Calculated properties

Formula, Space group, Theory, Result
Rh5IrPt2, I4/mmm, r2SCAN meta-GGA, imaginary dielectric function ε_2 (interband only) at 3 eV 15; imaginary dielectric function ε_2 (interband only) at 5 eV 4.0
Zr5W, Cm, r2SCAN meta-GGA, N(E_F) 1.16 per eV per atom
monoclinic Li3ReH8, Cm, HSE06 hybrid DFT, calculated energy gap 3.41 eV
monoclinic C10H6O6, C2/c, r2SCAN+rVV10 shifted to the HSE06 gap, long-wavelength limit of the optical refractive index n_∞ 1.82; electronic part of the relative permittivity (ε_el) 3.33; n at 589 nm 1.92; zero-frequency electronic birefringence Δn(0) 0.483; optical birefringence at 589 nm 0.631; Abbe number 9.3
tetragonal Sc2RhGe2, P4/mbm, r2SCAN meta-GGA, occupation n_3d per Sc atom 1.9; occupied Sc 3d band center relative to the Fermi level -2.06 eV; occupation n_4d per Rh atom 8.4; occupied Rh 4d band center relative to the Fermi level -2.68 eV; occupation n_4s per Ge atom 1.3; occupied Ge 4s band center relative to the Fermi level -9.32 eV
tetragonal Sr2Pd3ZnSb4, P-4m2, r2SCAN meta-GGA, mass per unit volume 7.34 g/cc
orthorhombic KCuZrTeSe2, Cmcm, r2SCAN+rVV10, shortest Cu–Se bond length 2.41 Å; shortest Cu–Te bond length 2.58 Å; shortest Zr–Se bond length 2.72 Å; shortest K–Se bond length 3.29 Å
Ba2AlTe4, P21/m, r2SCAN+rVV10, N(E_F) 0.070 per eV per atom